First-principles data

## Si2CN4 (Aea2), interstitial Co
r²SCAN results
remark: a lower state may be missing
local magnetic moment on the Co atom in charge state +1, within its PAW sphere: 1.85 Bohr magnetons
local magnetic moment on the Co atom in charge state 0, within its PAW sphere: 1.21 Bohr magnetons
local magnetic moment on the Co atom in charge state -2, within its PAW sphere: 1.04 Bohr magnetons